Computed values

With PBE, we obtain for ZnMnSeS [P3m1] (2 + 2 superlattice) a net magnetic moment of 1.25 μB/atom.